Compound	Symmetry	Method	Incompressibility [GPa]
Ca$_{2}$Ru$_{2}$BC	P4mm	r²SCAN	33